Computed values

Formula, Space group, Theory, ρ_calc [g/cm³], Energy relative to competing phases [meV atom⁻¹], Energy of cohesion [eV atom⁻¹], D(E_F) [per eV per atom], expt.
FeSe, Pnma, DFT-r2SCAN, 6.55, 130, 3.88, 0.09, "FeSe (P4/nmm): density 6.78 g/cm³, cohesive energy 707 kJ/mol (heats of formation)"